Calculations on Ru_i in wurtzite AlN (direction-averaged, q = +2, n_def = 1e20 cm⁻³, carrier-phonon scattering not included) with PBEsol (partly with r2SCAN force constants) + T-matrix and Boltzmann transport (remark: the same calculation in r2SCAN missed its lab check on dopants that give free carriers; the defect's scattering is probably a little low) yield a κL reduction at 300 K of 66 % and a thermal resistivity increment ΔW (300 K) of 6.2 m K/kW. Calculations on Fe_i in c-BAs (charge state +1, 3 unpaired electrons, free-carrier scattering neglected, defect concentration 1 × 10²⁰ cm⁻³) with HSE06 (partly with r2SCAN force constants) + T-matrix and Boltzmann transport (remark: the same calculation in r2SCAN missed its lab check on dopants that give free carriers; leaves out scattering by the defect's spin or reorientation; rough, as its electronic state depends on the k-points) yield a κL reduction at 300 K of 91 % and a thermal resistivity increment ΔW (300 K) of 6.6 m K/kW. With HSE06 (partly with r2SCAN force constants) + T-matrix and Boltzmann transport, we obtain for W_Ge in zinc-blende Ge0.5Si0.5 [F-43m, cubic] (ordered host, 1×10²⁰ defects per cm³ in charge state -2, excluding free-carrier scattering) (remark: the same calculation in r2SCAN missed its lab check on dopants that give free carriers; from a small supercell, whose images affect the defect strongly; the real, disordered material conducts heat much less well) a κL reduction at 300 K of 67 % and a thermal resistivity increment ΔW (300 K) of 15 m K/kW. Calculations on C_i in m-HfO2 (neutral defects, 1 × 10²⁰ cm⁻³, directionally averaged) with r2SCAN + T-matrix and Boltzmann transport (remark: this method missed its lab check; the host's anharmonic force constants fit less well than usual; its structure depends on the supercell's size) yield a κL reduction at 300 K of 13 % and a thermal resistivity increment ΔW (300 K) of 11 m K/kW. With r2SCAN + T-matrix and Boltzmann transport, we obtain for As_i in α-GaN (direction-averaged, q = +3, n_def = 1e20 cm⁻³, carrier-phonon scattering not included) (remark: this method missed its lab check on dopants that give free carriers; the defect's scattering is probably a little low) a κL reduction at 300 K of 72 % and a thermal resistivity increment ΔW (300 K) of 11 m K/kW. With PBEsol (partly with r2SCAN force constants) + T-matrix and Boltzmann transport, we obtain for F_i in 4H-SiC [P63mc, hexagonal] (4H host, orientation-averaged, 1×10²⁰ defects per cm³ in charge state +1, scattering by free electrons and holes omitted) (remark: the same calculation in r2SCAN missed its lab check on dopants that give free carriers; the defect's scattering is probably a little low; rough, as an atom is too loosely held to be harmonic) a κL reduction at 300 K of 45 % and a thermal resistivity increment ΔW (300 K) of 1.9 m K/kW. With PBEsol (partly with r2SCAN force constants) + T-matrix and Boltzmann transport, we obtain for interstitial Na in C [Fd-3m] (charge -1, no free-carrier scattering, 1e20 defects/cm³) (remark: the same calculation in r2SCAN missed its lab check on dopants that give free carriers; from a small supercell, whose images affect the defect strongly) a κL reduction at 300 K of 79 % and a thermal resistivity increment ΔW (300 K) of 1.6 m K/kW. With r2SCAN + T-matrix and Boltzmann transport, we obtain for Si on Zr's site in monoclinic ZrO2 [P21/c] (neutral, Si relaxed off the site, 1e20 defects/cm³, averaged over directions) (remark: this method missed its lab check; the host's anharmonic force constants fit less well than usual) a κL reduction at 300 K of 20 % and a thermal resistivity increment ΔW (300 K) of 24 m K/kW.